Computed values

formula  space group  method  result
Gd3CrO6  #148  r²SCAN+U  formation energy -3.45 eV atom⁻¹
MnVO4  Cmmm  DFT-r2SCAN  total magnetic moment per atom 0.67 μB/atom